{"compound": "Rb3Cd2Cl2F5", "space_group": "I4/mmm", "method": "r2SCAN meta-GGA", "EFG Vzz (Cd) [×10²¹ V/m²]": -3.12, "cadmium electric field gradient (EFG) asymmetry parameter": 0.00, "EFG Vzz (Cl) [×10²¹ V/m²]": 7.90, "chlorine electric field gradient (EFG) asymmetry parameter": 0.00, "absolute value of the nuclear quadrupole coupling constant of chlorine [MHz]": 15.6, "highest Cl NQR frequency [MHz]": 7.80}